Simulation summary

InAlPAs (space group No. 160), [1-100], [0001] shear strain component = +4.5% / GFN1-xTB (tight binding) / strain-induced change in total energy 2.226 meV/atom / shear stress 0.735 GPa
h-BN (space group P63/mmc), +1.5% biaxial strain in the (0001) plane / rev-vdW-DF2 / strain-induced change in total energy 12.78 meV/atom / average of the two in-plane principal stresses (tension taken as positive) 15.06 GPa
WMoSe4, sheet, in-plane strain: +2%, biaxial / GFN1-xTB (tight binding) / strain-induced change in total energy 8.286 meV/atom / mean in-plane stress (σ_xx + σ_yy)/2 (negative in compression) 2.014 N/m
alpha-lithium nitride, +1% (0001) biaxial strain, out-of-plane dimension fixed / PBEsol / strain-induced change in total energy 0.698 meV/atom / average of the two in-plane principal stresses (tension taken as positive) 1.530 GPa